DFT results

Q: What does the study of adsorption in HSE06+D4 (starting from r²SCAN+rVV10's structures) give for a tetragonal BeZnSe₂(112) slab in P4̄m2?
A: The adsorption energy of O by HSE06+D4 is 1.37 eV, the adsorption energy of S by HSE06+D4 is 0.59 eV and the adsorption energy of O less that of S by HSE06+D4 is 0.78 eV.

Task: estimate the the study of adsorption in HSE06+D4 (starting from r²SCAN+rVV10's structures) result for the (100) surface of PbPr2Se4 in I-42d.
Answer: adsorption energy of O by HSE06+D4 1.11 eV, adsorption energy of S by HSE06+D4 -0.25 eV and adsorption energy of O less that of S by HSE06+D4 1.366 eV

Task: estimate the the study of adsorption in HSE06+D4 (starting from r²SCAN's structures) result for a chalcopyrite MgSiAs₂(110) slab.
Answer: adsorption energy of O by HSE06+D4 0.10 eV, adsorption energy of S by HSE06+D4 -0.53 eV and adsorption energy of O less that of S by HSE06+D4 0.632 eV

Task: estimate the the study of adsorption in HSE06+D4 (starting from r²SCAN's structures) result for a chalcopyrite InLiTe₂(110) slab.
Answer: adsorption energy of O by HSE06+D4 1.45 eV

Task: estimate the the study of adsorption in HSE06+D4 (starting from r²SCAN's structures) result for a monoclinic ordered HgGeAs₀.₅P₁.₅(201) slab in C2.
Answer: adsorption energy of O by HSE06+D4 0.42 eV

Task: estimate the the study of adsorption in HSE06+D4 (starting from r²SCAN's structures) result for a hexagonal Ni₂ScGe(0001) slab in P6₃/mmc.
Answer: adsorption energy of O by HSE06+D4 -2.88 eV

Task: estimate the the study of adsorption in HSE06+D4 (starting from r²SCAN's structures) result for a tetragonal MoTa₂(110) slab in I4/mmm.
Answer: adsorption energy of O by HSE06+D4 -2.25 eV